AlN, $\mathrm{Ga_{Al}}$-$\mathrm{O_{N}}$ associate, charge 0, spin 1/2, about Cs symmetry, nucleus: N with 3 Al at 1.86 to 1.88 Å and 1 Ga at 1.97 Å, 1.97 Å from the atom with the most spin by PBEsol on HSE06 geometries (remark: this charge is never the stable one) -> isotropic hyperfine parameter A$_{iso}$ of ¹⁴N 38.5 MHz, ¹⁴N anisotropic hyperfine constant b (A∥ = a + 2b) 4.01 MHz, ¹⁴N nuclear quadrupole coupling constant 1.04 MHz, Voronoi spin population of the atom 0.093 electrons